Task: estimate the PBEsol result for CsInCl2 (R-3m) (remark: doubtful).
Answer: hole effective mass m_h* harmonically averaged over directions 1.530 mₑ

Q: What does PBEsol give for BaCaMo2O8 (I-4) (remark: doubtful)?
A: The hole effective mass m_h* harmonically averaged over directions is 2.458 mₑ.

Task: estimate the r2SCAN+D3(BJ)-ATM result for tetragonal Au2BaO2 (I41/amd).
Answer: hole effective mass m_h* harmonically averaged over directions 0.447 mₑ

Task: estimate the r2SCAN result for cubic Al4Sb3As (P-43m).
Answer: hole effective mass m_h* harmonically averaged over directions 0.208 mₑ, frequency of the highest optical mode at Γ in the computed cell 357.1 cm⁻¹ and mixing energy relative to AlAs and AlSb in the F-43m structure 26.66 meV atom⁻¹

Q: What does optB86b-vdW give for AgCN (P6mm) (remark: doubtful: it relaxed to a cell whose proportions differ from the given one's by over 8%)?
A: The hole effective mass m_h* harmonically averaged over directions is 1.323 mₑ, the C11 is 22.32 GPa, the C12 is 6.57 GPa, the C13 is 4.48 GPa and the C33 is 500.8 GPa.

Q: What does PBEsol+D3(BJ) give for trigonal ZnHgMg2S4 (P3m1)?
A: The hole effective mass m_h* harmonically averaged over directions is 0.435 mₑ.

Q: What does r2SCAN give for orthorhombic Ag2Cs4PAs (Amm2)?
A: The hole effective mass m_h* harmonically averaged over directions is 1.182 mₑ.

Task: estimate the r2SCAN-L result for tetragonal TlNa2AsSe4 (I-42m) (remark: doubtful).
Answer: hole effective mass m_h* harmonically averaged over directions 0.846 mₑ

Q: What does r2SCAN give for monoclinic Li2SiO3 (Cc) (remark: doubtful)?
A: The hole effective mass m_h* harmonically averaged over directions is 7.095 mₑ.

Q: What does AM05 give for tetragonal YbNa2Cl4 (I4/mmm) (remark: 4f levels left out)?
A: The hole effective mass m_h* harmonically averaged over directions is 2.229 mₑ.

Task: estimate the vdW-DF3-opt2 result for SnZr2S3Se3 (P3m1).
Answer: hole effective mass m_h* harmonically averaged over directions 0.320 mₑ

Task: estimate the r2SCAN+D3(BJ) result for Cd6SeTe5 (R3).
Answer: hole effective mass m_h* harmonically averaged over directions 0.252 mₑ

Task: estimate the LDA result for Rb2KTlCl4 (P2/m) (remark: doubtful).
Answer: hole effective mass m_h* harmonically averaged over directions 1.407 mₑ

Task: estimate the HSE06+D3(BJ) result for monoclinic CdCaF2Cl2 (P2/m) (remark: doubtful: this method may have relaxed the cell to another structure than the given one).
Answer: hole effective mass m_h* harmonically averaged over directions 4.831 mₑ, shear modulus (VRH average) 11.80 GPa, modulus of elasticity (Hill average) 30.28 GPa, frequency of the highest optical mode at Γ in the computed cell 365.7 cm⁻¹ and mixing energy relative to CdFCl and CaFCl in the R-3m structure -8.227 meV atom⁻¹

Q: What does PBEsol give for monoclinic CaSr3BaO5 (Cm) (remark: doubtful)?
A: The hole effective mass m_h* harmonically averaged over directions is 0.877 mₑ.

Q: What does r2SCAN+rVV10 give for orthorhombic RuNO2F6 (Cmmm) (remark: doubtful)?
A: The hole effective mass m_h* harmonically averaged over directions is 5.259 mₑ.